Ti2N (P42/mnm), Sc on Ti's site / optB86b-vdW on r2SCAN geometries (remark: not checked against measurements) / solution energy (against bulk Sc and bulk Ti) 0.43 eV
cubic trimolybdenum silicide (Mo3Si) (No. 223), Pd interstitial / RPBE on r2SCAN geometries (remark: not checked against measurements) / solution energy (against bulk Pd) 5.56 eV
amorphous SiO2 of low density, one NO molecule, at one cell's lowest site, centred 3.28 Å from the nearest atom of the undisturbed glass, closest contact N to O 3.12 Å / r2SCAN on r2SCAN+rVV10 geometries (remark: not checked against measurements; the glass is a bond-switching model; the search can miss sites where the gas takes an electron or reacts) / solution energy (from the free gas, negative if bound) -0.12 eV
an extra W atom in amorphous Si4O5N2, charge 0, mean over cells' lowest sites / PBEsol on r2SCAN geometries (remark: not checked against measurements; a learned potential made the glass) / solution energy (against bulk W) 4.67 eV / solution energy (against a free W atom) -4.47 eV